Na2LaAuO3 (P4/mmm) was studied in r2SCAN+rVV10, where its energy of formation equals -2.1 eV/atom.

half-Heusler TaRhSn was studied in hybrid DFT (HSE06), where its energy of formation equals -0.7 eV/atom.

Within DFT (LDA), KAgO2 (Cmcm) is found to have an energy of formation of -0.9 eV/atom.

KAu3S2 (R-3m) was studied in HSEsol, where its energy of formation equals -0.5 eV/atom.